Simulation summary

gaseous NiO by ωB97M-V//PBE0-D3(BJ) → ground-state spin degeneracy, 2S+1 3
gaseous CoCl(OH)⁺, cation of: chloro(hydroxo)cobalt by ωB97M-V//ωB97X-D3(BJ) → GS spin multiplicity 5